Calculated properties

With PET-OMat-S (machine-learned potential), we obtain for Mn6FeCu (space group Pm-3) a min. optical phonon freq. at Γ (imag. as negative) of 140.6 cm⁻¹.